Compound & Symmetry & System & Theory & Result \\
\hline
Ga15 Pb1 Sb15 Sn1 & Cm, #8 & - & r2SCAN+rVV10 & energy of formation -0.16 eV per atom \\
K3Mg2F7 & I4/mmm & neutral F vacancy & r2SCAN+rVV10 & energy of a vacancy of the most electronegative element 6.96 eV; change of the net moment by a vacancy 1 μB \\
o-Zr$_3$N$_4$ & - & - & DFT (r2SCAN) & energy of formation -1.81 eV per atom \\
C4 Cr1 V3 & Pm$\bar{3}$m, #221 & - & DFT (r2SCAN) & energy of formation -0.38 eV per atom \\